First-principles data

At the RPBE level, diamond-cubic Ge (Fd-3m, No. 227) shows a TO phonon at Γ of 267 cm⁻¹ and a LO phonon at Γ of 267 cm⁻¹. In experiments on it, the zone-centre TO phonon is 298 cm⁻¹ (diamond, 300 K, Raman phonon) and the zone-centre LO phonon is 298 cm⁻¹ (diamond, 290 K).
At the DFT-PBE level, hübnerite (MnWO4) (remark: the highest polar mode's) shows a TO phonon at Γ of 782 cm⁻¹.
According to PBE+D3, gurimite (Ba3V2O8) (remark: the highest polar mode's) has a TO phonon at Γ of 850 cm⁻¹.
According to PET-MAD, harmonic, on a structure that the potential relaxed and DFT didn't, rock-salt RbBr (Fm-3m, No. 225) has a TO phonon at Γ of 87.3 cm⁻¹. Experimentally, it has a zone-centre TO phonon of 90 cm⁻¹ (far-infrared spectroscopy).
At the r2SCAN+D4 level, zinc-blende GaP (F-43m, No. 216) shows a TO phonon at Γ of 365 cm⁻¹. When it is measured, the zone-centre TO phonon is 366 cm⁻¹ (zincblende, 298 K).
At the r2SCAN+D4 level, cubic EuF2 shows a TO phonon at Γ of 189 cm⁻¹. In the lab, it shows a zone-centre TO phonon of 194 cm⁻¹ (fluorite, infrared-active F1u mode).
According to revTPSS, c-ZrO2 has a TO phonon at Γ of 252 cm⁻¹. Measurements on it find a zone-centre TO phonon of 354 cm⁻¹ (fluorite).
According to vdW-DF3-opt2, LiF (Fm-3m, No. 225) has a TO phonon at Γ of 305 cm⁻¹. As measured, LiF (Fm-3m) has a zone-centre TO phonon of 307 cm⁻¹ (cubic).
According to DFT (LDA), Al2W3O12 (Pbcn, No. 60) (remark: the highest polar mode's) has a TO phonon at Γ of 1059 cm⁻¹.
At the r2SCAN0 level, rock-salt NiO shows a TO phonon at Γ of 406 cm⁻¹. When it is measured, the zone-centre TO phonon is 401 cm⁻¹ (NaCl type).
At the vdW-DF3-opt2 level, B1 LiBr shows a TO phonon at Γ of 175 cm⁻¹. In experiments on it, the zone-centre TO phonon is 170.9 cm⁻¹ (300 K).
According to vdW-DF-cx, rock-salt LiCl (Fm-3m, No. 225) has a TO phonon at Γ of 216 cm⁻¹. When LiCl (Fm-3m) is measured, the zone-centre TO phonon is 191 cm⁻¹ (table mostly at 300 K).
At the PBE+U level, Ag2MoO4 (Fd-3m) (remark: the highest polar mode's) shows a TO phonon at Γ of 751 cm⁻¹.
At the DFT-PBE level, perovskite KMgF3 (Pm-3m) (remark: the highest polar mode's) shows a TO phonon at Γ of 420 cm⁻¹.
At the HSEsol level, rock-salt RbCl (Fm-3m) shows a TO phonon at Γ of 116 cm⁻¹. In the lab, RbCl (Fm-3m) shows a zone-centre TO phonon of 116 cm⁻¹ (infrared reflectivity oscillator fit).
At the r2SCAN+D3 level, cubic BaF2 (Fm-3m) shows a TO phonon at Γ of 189 cm⁻¹. In the lab, it shows a zone-centre TO phonon of 184 cm⁻¹ (fluorite, 298 K).
According to BLYP, CsCl-type CsI has a TO phonon at Γ of 35.6 cm⁻¹. In experiments on CsI (Pm-3m), the zone-centre TO phonon is 64.2 cm⁻¹ (CsCl type, infrared absorption).
At the PET-MAD, harmonic, on a structure that the potential relaxed and DFT didn't level, B1 AgF shows a TO phonon at Γ of 203 cm⁻¹. In experiments on AgF (Fm-3m), the zone-centre TO phonon is 5.1 THz (NaCl structure).
At the HSEsol level, scheelite-type BaMoO4 (I4_1/a, No. 88) (remark: the highest polar mode's) shows a TO phonon at Γ of 841 cm⁻¹.
At the RPBE level, RbClO3 (R3m, No. 160) (remark: it relaxed far from the starting structure; the highest polar mode's) shows a TO phonon at Γ of 896 cm⁻¹.
According to PBE+U, Sc3CrO6 (R-3, No. 148) (remark: the highest polar mode's) has a TO phonon at Γ of 606 cm⁻¹.
According to rev-vdW-DF2, rock-salt MgO has a TO phonon at Γ of 382 cm⁻¹. In experiments on MgO (Fm-3m), the zone-centre TO phonon is 393 cm⁻¹ (rocksalt).
At the optB88-vdW level, AlN (F-43m, No. 216) shows a TO phonon at Γ of 646 cm⁻¹. When it is measured, the zone-centre TO phonon is 655 cm⁻¹ (zincblende).
According to DFT (r2SCAN), orthorhombic Sb2Se3 (Pnma) (remark: the highest polar mode's) has a TO phonon at Γ of 234 cm⁻¹.